| Crystal | Space group | Case | Theory | Remark | Result |
|---|---|---|---|---|---|
| cubic Y2O3 | Ia-3 | vacancy of O, charge +1, spin 1/2, about C1 symmetry, nucleus: Y with 5 O at 2.18 to 2.30 Å, 4.25 Å from the atom with the most spin | PBEsol on HSE06 geometries | hardly checked against measurements for such a metal; the orbital term is left out, and may be large; the isotropic part lacks core polarization | isotropic ⁸⁹Y hyperfine coupling a -61.7 MHz; axial ⁸⁹Y hyperfine coupling b (A∥ = a + 2b) -4.06 MHz |
| amorphous AlN | - | one Ne atom | r2SCAN+rVV10 | not checked against measurements; a learned potential made the glass; in some cells counted from a lower form of the glass | solution energy at the lowest site (from the free gas, negative if bound, median over 5 cells) 1.03 eV; solution energy at the lowest site with zero-point energy (from the free gas, negative if bound, median over 5 cells) 1.08 eV |
| interface between SiO2 and Si(110) | - | Si dangling bond (backed by three Si, a centre of the Pb family) near the interface, 0.7 Å into the Si from interface 2, total charge 0, reaction: Si• + HF → Si-F + H | LC-ωPBE + transition-state theory with a kT/h prefactor | one path at one site in one model; the released atom ends up bonded, not free; an end point may not be fully relaxed; more than one step, with one saddle converged; not checked against measurements | log10 of the zero-point-corrected reverse rate per second (at 125 °C) -0.2; log10 of the zero-point-corrected reverse rate per second (at 400 °C) 5.4 |
| amorphous InGaZnO4 with 6.9 OH groups/nm² | - | surface O atom (bonded to H and Ga, and to Si of the adsorbate; 0.2 Å above the adsorbate-free surface's top heavy atom) beside intact adsorbed SiH2I2, areal coverage of 0.86 per square nanometer | HSE06 ΔSCF on r2SCAN+rVV10 geometries | its lab check passed, but had no case like this; one small patch, and a learned potential made the glass; the surface is metastable, as it has a lower form; at best metastable, as a reacted form is lower | core-level O 1s binding energy (from the vacuum level of the adsorbate-free surface, calibrated to one measured line) 538.49 eV; core-level O 1s binding-energy shift (relative to the substrate's own line) 3.95 eV |
| TiO2 anatase | - | (100) film at +3% biaxial strain, space group Imma, the ideal anatase cell's axes | DFT (LDA) | the same calculation in r2SCAN+rVV10 missed its lab check; r2SCAN+rVV10 missed a lab check of how strain shifts anatase's soft mode | soft-mode frequency along a 290 cm-1; soft-mode frequency along b 166 cm-1; soft-mode frequency along c 327 cm-1; soft-mode share of the ionic permittivity along a 0.60; soft-mode share of the ionic permittivity along b 0.94; soft-mode share of the ionic permittivity along c 0.98 |
| gaseous Ta(NtBu)(NEtMe)3⁻ | - | doublet, anion of: (tert-butylimido)tris(ethylmethylamido)tantalum (TBTEMT) | ωB97X-D3(BJ) | the ion is at best metastable | zero-point energy 12.381 eV |
| a 3-layer stack of MoSe2 in AbA BcB CbC stacking | - | sites lettered from the bottom, anions in capitals | DFT (LDA) | not checked against measurements | lattice constant (fixed at the lone layer's) 3.244 Å; electrostatic potential step (vacuum above minus below) -69.0 mV; out-of-plane 2D polarization (positive upward) -0.611 pC/m |
| SF6 on clean Pt(111) | - | associative (non-dissociative) adsorption at 0.94 nm⁻² | rev-vdW-DF2 | the same calculation in r2SCAN+rVV10 missed its lab check | adsorption energy (negative if bound) -0.21 eV |
| HCl/β-Si3N4(10-10) adsorption system, bare surface | - | coverage 0.76 per nm², reacted: split into Cl (on Si) and H (on N), 1 Cl-H bond opened | ωB97M-V//r2SCAN+rVV10 | not checked against measurements; other products may be lower | reactive adsorption energy from the gas (negative if exothermic) -4.30 eV |
| gas-phase reaction Ta2(CH3O)10 → 2 Ta(CH3O)5 | - | - | optB88-vdW//PBE0-D3(BJ) | not checked against measurements | dissociation enthalpy at 298 K 150.3 kJ/mol |
| SrTiO3 perovskite | - | (110) film clamped to the lattice of BaSnO3, space group Cc, pseudocubic axes a ≤ b | DFT (LDA) | the same calculation in PBEsol on the r2SCAN+rVV10 structure missed its lab check | optical permittivity along a 5.62; optical permittivity along b 5.62; optical permittivity along c 5.18 |
| CH3NCHC(CH2)OH_ad → CH3NCHC(CH2)O_ad + H_ad on δ-Ni2Si (100) (Ni-terminated, axes b < a < c) | - | - | optB88-vdW//rev-vdW-DF2 | the same calculation in rev-vdW-DF2 missed its lab check | activation barrier from the adsorbed reactant 0.85 eV; energy of the transition state relative to the gas-phase reactant -1.18 eV |
| NMe3 adsorbed on bare Si(100), with buckled dimers (p(2×2)) | - | associative (non-dissociative) adsorption at 0.85 nm⁻² | RPBE-D3//r2SCAN+rVV10 | the same calculation in r2SCAN+rVV10 missed its lab check | adsorption energy (negative if bound) -1.49 eV |
| adlayer of CHC on Si-terminated IrSi(011) (axes b < a < c) | - | simulation cell of 1.57 nm² in the surface plane | RPBE//rev-vdW-DF2 | not checked against measurements; lies above a mixture of thinner and denser layers in rev-vdW-DF2 | mean formation energy per adsorbate (8.9 per nm², against CH4(g) and H2(g)) 4.35 eV |
| 4H-SiC | - | Mn_Si, Si(k) site, total magnetization 3 μ_B (q = 0) and 4 μ_B (q = -1) | DD-r2SCAN | such values missed their lab check | relaxation energy (charge 0, from the geometry of charge -1) 0.34 eV; Huang Rhys factor (charge 0, from the geometry of charge -1) 4.4; effective phonon energy (charge 0, along the 0/-1 configuration coordinate) 67 meV; relaxation energy (charge -1, from the geometry of charge 0) 0.37 eV; Huang Rhys factor (charge -1, from the geometry of charge 0) 4.7; effective phonon energy (charge -1, along the 0/-1 configuration coordinate) 72 meV |
| Ge (Fd-3m) with Te on 3.12% of the Ge sites (1.4×10²¹ cm⁻³) | - | periodic array of neutral dopants, at the undoped r2SCAN lattice, no spin-orbit coupling, conduction band edge taken at L | LAK on r2SCAN geometries | not checked against measurements | shift of the valence band edge on doping (aligned at the host's cores) -0.178 eV; spectral weight kept by the valence band edge 96 %; share of the valence band edge on Te 4.6 %; shift of the conduction band edge on doping (aligned at the host's cores) -0.199 eV; spectral weight kept by the conduction band edge 96 %; share of the conduction band edge on Te 4.1 % |
| pseudomorphic Pt on Fe(100) | - | - | DFT-PBEsol | the same calculation in r2SCAN+rVV10 missed its lab check on wetting | energy per atom to add monolayer 1 from the unstrained bulk metal (negative if it wets) -0.70 eV; energy per atom to add monolayer 2 from the unstrained bulk metal 0.13 eV; energy per atom to add monolayer 3 from the unstrained bulk metal 0.03 eV; change in surface energy from the first monolayer, against the bulk metal -1.45 J/m² |
| chlorinated monoclinic HfO2(-111), with 9.2 Cl per nm² | - | reaction Hf(Me2amd)3* + Cl* → Hf vacancy + HfCl(Me2amd)3(g) (Me2amd = N,N'-dimethylacetamidinate) at a top Hf atom (originally bonded to 4 O and 3 Cl), 1.31 nm² cell | HSE06-D3(BJ)//r2SCAN+rVV10 | not checked against measurements; includes the strain of a crowded layer; may include a rearrangement of the surface | desorption energy of the etch product 2.32 eV |
| zinc blende AlP | - | W_i | r2SCAN with HSE06 band edges | a lower state may be missing; spin-orbit coupling matters here, and is left out; less sure for a partly filled d or f shell | transition level above valence band (+2/+1) 0.75 eV; transition level below conduction band (+2/+1) 1.54 eV; transition level above valence band (+1/0) 1.35 eV; transition level below conduction band (+1/0) 0.93 eV |
| Si-terminated NbSi2(10-12) with one Nb atom 1.2 Å below the surface replaced by Ru | - | - | rev-vdW-DF2 | this method missed its lab check on pure metals | substitution energy (Ru taken from solid Ru, Nb returned to solid Nb) 0.14 eV; segregation energy (from the like site 4.1 Å deep, negative if this site is favored) -0.62 eV |
| TiN(111) capped by 1 ML O in the next-layer N positions, with one in three O bearing H | - | trimethoxy(propyl)silane adsorbed, surface cell area 0.93 nm², p = 10 Pa | transition-state theory on optB88-vdW//r2SCAN+rVV10 | not checked against measurements; includes a surface proton's move | log10 of the equilibrium fractional coverage by the intact molecule, ignoring reactions (250 °C) -2.2 |
| sapphire (Al2O3) | - | C_Al-Ge_Al complex, charge +2, C3 symmetry, atom: the defect's C, with 3 O as neighbours | DFT (r2SCAN) | - | single-atom (Einstein) wavenumber (stiffest axis, with all other atoms held) 1232 cm-1; single-atom (Einstein) wavenumber (middle axis, with all other atoms held) 1229 cm-1; single-atom (Einstein) wavenumber (softest axis, with all other atoms held) 731 cm-1 |
| a free-standing (110) film of 12 cation layers cut from rock salt (Fm-3m) MgO | - | bare | r2SCAN+rVV10 | the same calculation in HSE06 missed its lab check; the k-mesh can miss a band edge | ionisation energy (from the bulk band edge, mean of both faces) 5.84 eV |
| bond-breaking step C2H4* → CH2CH* + H* on carbon-precovered iridium (111), 3.9 C nm⁻² | - | simulation cell of 1.03 nm² in the surface plane | rev-vdW-DF2 | the search may have missed a lower arrangement of the layer | C-H distance in the transition state (breaking bond) 1.51 Å; magnitude of the transition state's imaginary frequency (rigid slab) 711 cm-1; net Bader charge on the adsorbate in the transition state -0.11 e; zero-point correction to the forward barrier -0.14 eV |
| α-quartz SiO2(0001) with 9.7 geminal silanols per nm² | - | surface O atom (bonded to H and Si, and to Ga of the adsorbate; donating an H bond to O; 0.2 Å below the adsorbate-free surface's top heavy atom) beside intact adsorbed GaMe3, coverage 0.70 per nm² | r2SCAN ΔSCF on r2SCAN+rVV10 geometries | its lab check passed, but had no case like this | core-level O 1s binding energy (from the vacuum level of the adsorbate-free surface, calibrated to one measured line) 538.32 eV; core-level O 1s binding-energy shift (relative to the substrate's own line) 0.32 eV; initial-state part of the O 1s shift (relative to the substrate's own line) 0.27 eV; final-state (screening) part of the O 1s shift (relative to the substrate's own line) 0.05 eV |
| the aqueous cleavage of the Si-N bond of SiF3-NH2 (a cluster model of silicon nitride) by F⁻ | - | 3 further explicit waters, etchant at 1 mol/L, associative path | LC-ωPBE-D3(BJ)/SMD//B3LYP-D4 | this method missed its lab check; in ωB97M-V/SMD it lies below a neighboring minimum, so is no barrier from that side | Gibbs energy of the third transition state relative to the separated reactants (2 H transfers, 25 °C) 11.0 kJ/mol |
| single Cu interstitial in borosilicate glass containing four B per 15 Si atoms | - | charge q = +1, average of all cells | DD-PBE0 on r2SCAN geometries | not checked against measurements; the glass is a bond-switching model | barrier to migrate 10 Å from its lowest site 0.76 eV |
| polar Pca2₁ ZrO2 with cation-site Y and anion-site F fractions of 6.25% and 3.12% respectively | - | stress-free, single Zr30Y2O62F2 special quasirandom structure, collective polarization reversal through the nonpolar tetragonal intermediate | DFT-PBEsol | the same calculation in r2SCAN+rVV10 missed its lab check; real films switch at far lower fields | intrinsic coercive field from the path's steepest slope (forward) 9.9 MV/cm; intrinsic coercive field from the path's steepest slope (backward) 9.0 MV/cm |
| gas-phase silylation Ir(acac)(cod) + Si2H6 → Ir(SiH3)(cod) + SiH3OC(CH3)(CHC(CH3)(O)) | - | acac: acetylacetonate, cod: 1,5-cyclooctadiene | PBE0-D3(BJ)//ωB97X-D3(BJ) | not checked against measurements; a far lower saddle may exist | transition-state enthalpy at 298 K (relative to the separated reactants, singlet path, step 1 of 2) 41.8 kJ/mol |
| Pca2₁ ZrO2 with 6.25% Ti on the cation sites | - | (111) film, -3% biaxial strain, Zr30Ti2O64 SQS cell, single domain, axis 1 = long axis, axis 3 ∥ P (fluorite reference) | DFT (r2SCAN) | not checked against measurements | piezoelectric constant e33 -2.45 C/m²; piezoelectric constant e31 -1.67 C/m²; piezoelectric constant e32 -2.49 C/m²; piezoelectric constant e15 -0.26 C/m²; piezoelectric constant e24 0.86 C/m² |
| isolated Fe⁰–Pb⁰ atom pair | - | collision treated classically, repulsive wall only, lowest state found, as a function of relative translational energy | scalar-relativistic ωB97M-V | not checked against measurements | momentum-transfer cross section (at 100 eV) 4.83 Å²; momentum-transfer cross section (at 300 eV) 3.02 Å²; momentum-transfer cross section (at 1000 eV) 1.67 Å²; momentum-transfer cross section (at 3000 eV) 0.918 Å² |
| gas-phase electron-impact dissociative ionization InH + e⁻ → H⁺ + In + 2e⁻ | - | - | r2SCAN-D4//ωB97X-D3(BJ) | not checked against measurements | thermochemical threshold energy at 0 K 16.02 eV |